DFT-r2SCAN predicts that neutral v(Mg) in tetragonal MgRh2Si (P4/mmm, tetragonal) (32 atoms/cell) has a density of states within about 0.4 eV of the Fermi level of 0.299 states/eV per atom.

v2-sregTM predicts that Bi(Sn) in rhombohedral SnSbAs2 (R3m, rhombohedral) (Bi doping level: 25%) has a density of states within about 0.4 eV of the Fermi level of 0.358 states/eV per atom.

r2SCAN+SOC predicts that HfTe (P4/nmm) has a density of states within about 0.4 eV of the Fermi level of 0.574 states/eV per atom.

DFT-r2SCAN predicts that P(Te) (site 2 of 2) in monoclinic Y4SiSbTe2 (P2/m, monoclinic) (P doping level: 8.33%) has a density of states within about 0.4 eV of the Fermi level of 0.244 states/eV per atom.

rev-vdW-DF2 predicts that La5Ir2Sb (Fmmm) has a density of states within about 0.4 eV of the Fermi level of 0.870 states/eV per atom.

DFT-HSE06 predicts that Zr(Al) in cubic WAl12 (Im-3, cubic) (1 out of 24) has a density of states within about 0.4 eV of the Fermi level of 0.303 states/eV per atom.

DFT (LDA) predicts that neutral v(Sc) (11-fold site) in rhombohedral Sc4RhNi2 (R-3m, rhombohedral) (28 atoms/cell) has a density of states within about 0.4 eV of the Fermi level of 0.708 states/eV per atom.

DFT (LDA) predicts that neutral v(Zn) in cubic TiNbZn4 (F-43m, cubic) (24 atoms/cell) has a density of states within about 0.4 eV of the Fermi level of 1.033 states/eV per atom.

DFT-HSE06 predicts that Ge(Si) (3-fold site) in monoclinic LaPtSi2 (C2/c, monoclinic) (1 out of 16) has a density of states within about 0.4 eV of the Fermi level of 0.299 states/eV per atom.

N12 gives neutral v(Zr) (next to 3 Si and 4 Zn) in orthorhombic Zr2ZnSi (Amm2, orthorhombic) (28 atoms/cell) a density of states within about 0.4 eV of the Fermi level of 0.718 states/eV per atom.

r2SCAN+rVV10+SOC predicts that Ca substituting for Mg in MgAg2Zn (Fm-3m) (1 in 8) has a density of states within about 0.4 eV of the Fermi level of 0.265 states/eV per atom.

DFT-r2SCAN gives neutral v(Ru) (site 2 of 3) in orthorhombic Ru7IrSi8 (Fmmm, orthorhombic) (32 atoms/cell) (remark: doubtful) a density of states within about 0.4 eV of the Fermi level of 0.169 states/eV per atom.

DFT-PBEsol predicts that Pd(Mo) in A15 Mo3Pt (Pm-3n, cubic) (Pd doping level: 2.08%) (remark: doubtful) has a density of states within about 0.4 eV of the Fermi level of 0.978 states/eV per atom.

PBEsol+D3(BJ) predicts that orthorhombic CdHgO2 (Pmmn, orthorhombic) has a density of states within about 0.4 eV of the Fermi level of 0.307 states/eV per atom.

HSEsol gives neutral v(Mo) (next to 6 Mo and 2 W) in orthorhombic W5Mo3 (Pmm2, orthorhombic) (32 atoms/cell) a density of states within about 0.4 eV of the Fermi level of 0.407 states/eV per atom.

r2SCAN+SOC gives Cd substituting for Sn (7-fold site) in Pt3Sn2 (Cmcm) (1 in 12) a density of states within about 0.4 eV of the Fermi level of 0.389 states/eV per atom.

DFT-PBEsol gives tetragonal Sr2LaRh4Sb3 (P-4m2, tetragonal) a density of states within about 0.4 eV of the Fermi level of 0.650 states/eV per atom.

DFT-r2SCAN gives Ga(Si) in orthorhombic Ti3Si (Cmcm, orthorhombic) (1 out of 8) a density of states within about 0.4 eV of the Fermi level of 0.896 states/eV per atom.

HISS predicts that orthorhombic Ti4CdAg (Pmmn, orthorhombic) has a density of states within about 0.4 eV of the Fermi level of 0.520 states/eV per atom.

r2SCAN+SOC gives Pb(In) in trigonal HfPdIn (P31m, trigonal) (1 out of 9) a density of states within about 0.4 eV of the Fermi level of 0.451 states/eV per atom.

DFT (LDA) gives a neutral H interstitial in Ti2RuAl3 (P63/mmc) (36-atom cell) a density of states within about 0.4 eV of the Fermi level of 0.935 states/eV per atom.

DFT-HSE06 predicts that neutral v(Nb) (site 1 of 2) in tetragonal Ta5Nb3C8 (P4/mmm, tetragonal) (32 atoms/cell) has a density of states within about 0.4 eV of the Fermi level of 0.266 states/eV per atom.

DFT-PBEsol gives triclinic Zr8ZnN4 (P-1, triclinic) (remark: doubtful: it relaxed to a cell whose proportions differ from the given one's by over 8%) a density of states within about 0.4 eV of the Fermi level of 0.598 states/eV per atom.

DFT-PBEsol predicts that BaMgGa3 (I-4m2) has a density of states within about 0.4 eV of the Fermi level of 0.354 states/eV per atom.

HSE12 predicts that neutral v(Y) in trigonal Mg3Y3AgZn2 (P31m, trigonal) (27 atoms/cell) has a density of states within about 0.4 eV of the Fermi level of 0.555 states/eV per atom.

DFT (LDA) predicts that a neutral Ti-on-Al antisite in Ti3Cu2Al (P4/mmm) (24-atom cell) has a density of states within about 0.4 eV of the Fermi level of 1.146 states/eV per atom.

DFT-r2SCAN predicts that tetragonal HfZrGe2As2 (P4mm, tetragonal) has a density of states within about 0.4 eV of the Fermi level of 0.309 states/eV per atom.

DFT-PBEsol predicts that neutral v(Al) in hexagonal Mg2TaAlB8 (P6/mmm, hexagonal) (48 atoms/cell) has a density of states within about 0.4 eV of the Fermi level of 0.203 states/eV per atom.

DFT (LDA) gives a neutral Ga vacancy in Zr10Ga3Sb3 (P-62m) (32-atom cell) a density of states within about 0.4 eV of the Fermi level of 0.766 states/eV per atom.

DFT-HSE06 predicts that CaZrMn4Si4 (P4/mmm) has a density of states within about 0.4 eV of the Fermi level of 0.282 states/eV per atom and a largest spin moment on one atom of 4.013 μB.

DFT-HSE06 gives Al(Ni) in β1-trinickel silicide (1 out of 24) a density of states within about 0.4 eV of the Fermi level of 0.270 states/eV per atom.

DFT-PBEsol predicts that tetragonal Ag15In4Sn (P4/mmm, tetragonal) has a density of states within about 0.4 eV of the Fermi level of 0.298 states/eV per atom.